Simulation summary

- La₇In in Fm-3m: mBEEF volume 33.2 Å³/atom
- beta-zirconium monosilicide in Cmcm, +2% (010) biaxial strain: DFT-PBEsol (remark: without LO-TO splitting) highest zone-center phonon frequency 375 cm-1